Computed values

| compound | system | method | remark | BE(Ir 4f7/2) relative to the Fermi edge with single-line experimental calibration [eV] | Ir 4f7/2 binding energy shift relative to the substrate peak [eV] |
|---|---|---|---|---|---|
| adsorbate-free Ir(111) | surface Ir atom (bonded to 9 Ir, and to O of the adsorbate; 0.1 Å above the adsorbate-free surface's top heavy atom; one of 3 alike) beside intact adsorbed Ti(OMe)4, θ = 0.98 nm⁻² | PBEsol ΔSCF on r²SCAN+rVV10 geometries | its lab check passed, but had no case like this | 60.70 | -0.10 |